PdMgSc (I4mm, no. 107) / r²SCAN / volume 19.0 A^3/atom
Zr2Hf2Mg (Cmcm, no. 63) / r²SCAN / volume 22.7 A^3/atom
Zn2CdBaF8 (P-1, no. 2) / r²SCAN / volume 14.7 A^3/atom
Zn4Ca8Ge5Si3O28 (P1, no. 1) / r²SCAN / volume 12.8 A^3/atom
NaGeCl3 (P2_1/c, no. 14) / r2SCAN+rVV10 / volume 27.3 A^3/atom
RbBr2F (P4/mmm, no. 123) / r2SCAN+rVV10 / volume 28.8 A^3/atom
MoAgNaBr6 (P-31c, no. 163) / r2SCAN+U+rVV10 / volume 27.7 A^3/atom
ZrPu2Na3S6 (C2/m, no. 12) / r²SCAN / volume 22.6 A^3/atom